Computed values

- a-InGaZnO4, O atom (bonded to 1 In and 2 Ga; 2.65 Å from the defect) at interstitial H (charge -1; as H on metal; nearest metals Ga at 1.7 Å, Zn at 1.7 Å, Ga at 3.0 Å, In at 3.3 Å and Ga at 3.4 Å): LAK on r²SCAN geometries (remark: such values missed their lab check; a learned potential made the glass; the structure isn't a minimum in HSE06; usually not the lowest form at this charge) ¹⁷O quadrupolar coupling constant C_Q 3.41 MHz